Calculated properties

| formula | symmetry | case | functional | remark | result |
|---|---|---|---|---|---|
| HgNa4P2 | R-3m | +0.75% [0001] uniaxial strain | DFT (PBEsol) | doubtful | mean electronic relative permittivity 6.077; long-wavelength refractive index (mean over directions) 2.465 |
| Pt2ZrS2Se4 | P3m1 | - | rev-vdW-DF2 | - | formation energy -0.8 eV per atom |
| C12H12S4 | P2_1/c | at 8 GPa | TASK | - | calculated band gap 1.2 eV |
| Ti2WZr2C5 | R-3m | R-3m-ordered, unlike-pair fraction 25% | PET-MAD-S 1.6 (machine-learned potential) | - | formation energy -0.8 eV per atom |
| Ge4Se3Te | Pm | +0.8% [010] uniaxial strain | HSE06 hybrid DFT | - | calculated smallest direct gap 1.185 eV |
| ScYO4 | Cm | biaxially strained by +0.5% in the (001) plane | HSE06 hybrid DFT | - | calculated smallest direct gap 5.588 eV; hole mass (harmonic mean over directions) 1.789 m_e; energy relative to the unstrained cell 0.344 meV/atom; mean in-plane stress, positive in tension 1.374 GPa |
| RhYH6 | R-3m | -1% [0001] uniaxial strain | PBE0 | - | calculated smallest direct gap 3.701 eV |
| C4H16Cl6N2Pt | Immm | at 8 GPa | r2SCAN+D3(BJ) | doubtful: the cell isn't fully relaxed | mean electron effective mass 0.86 electron masses |
| ReV | P2_1/m | [010]–[100] shear strain: +4.5% | PBEsol+DMFT | - | largest lasting moment of a d shell in the paramagnet 0.099 μB; largest instantaneous moment of a d shell 1.802 μB; mass enhancement of the quasiparticles 1.139 |
| Ba4SbAsBr2 | I-4m2 | on the lattice of Sr4SbAsBr2 | r2SCAN0 | - | calculated band gap 1.4 eV |
| AlMnBi2O6 | P4/mmm | - | r2SCAN meta-GGA | - | calculated band gap 0.0 eV |
| C3H6N2S | P2_1/c | at 0.5 GPa | r2SCAN+D4 | - | calculated smallest direct gap 3.914 eV |
| chromium(III) oxychloride | - | atomically thin sheet | r2SCAN meta-GGA | - | ionization potential 6.5 eV |
| PbFI | - | atomically thin sheet, uniaxial ΔL/L0 = -1% along the in-plane direction orthogonal to a shortest lattice vector | DFT (PBEsol) | without LO-TO splitting | highest zone-center phonon frequency 331 cm⁻¹ |
| AuVTi2 | P4/mmm | - | DFT (PBEsol) | - | formation energy -0.3 eV per atom |
| C3H5NTe2 | P-1 | at 1 GPa | rVV10 | - | volume 14 Å³ per atom |